Simulation summary

Within DFT-r2SCAN, Ag on Ga's site in GaAl7N8 (Cm) (an ordered alloy) is found to have a Bader charge of the Ag atom (defect charge -2) of 0.32 e.

Ag on Bi's site in BiSbTe3 (P2/m) (an ordered alloy) was studied in r2SCAN+rVV10, where its Bader charge of the Ag atom (defect charge -2) equals 0.13 e.